With PBEsol on r2SCAN geometries, we obtain for an Ru atom inserted into amorphous Ta₂O₅ (q = +3 e, averaged over the simulation cells) (remark: not checked against measurements; a learned potential made the glass; a lower path may be missing) a barrier to migrate 10 Å from its lowest site of 2.47 eV.